{"formula": "α-cristobalite SiO₂(101) slab with single (Q3) silanols at a coverage of 4.9 nm⁻²", "case": "C atom (in a molecule with no bond to the surface; bonded to H, C and 2 Co) of intact adsorbed dicobalt hexacarbonyl tert-butylacetylene, coverage 0.61 per nm²", "xc": "HSE06 ΔSCF on r²SCAN+rVV10 geometries", "remark": "its lab check passed, but had no case like this", "C 1s core-level binding energy (CLBE, from the surface's pre-adsorption vacuum level, aligned to one measured peak) [eV]": 289.64}
{"formula": "hydroxyl-covered monoclinic ZrO₂(001) with a bridging OH density of 7.5 × 10¹⁴ cm⁻²", "case": "C atom (in C6H16HfN2; bonded to 3 H and C; C-C 1.52 Å) of the adsorbed product of the step O-H* + O-Hf(NEtMe)3* → (O)2Hf(NEtMe)2* + HNEtMe (earlier: Hf(NEtMe)4 binds at O-H and loses NEtMe as HNEtMe), coverage 0.93 per nm²", "xc": "r²SCAN ΔSCF on r²SCAN+rVV10 geometries", "remark": "its lab check passed, but had no case like this; the product may have lower forms", "C 1s core-level binding energy (CLBE, from the surface's pre-adsorption vacuum level, aligned to one measured peak) [eV]": 290.11}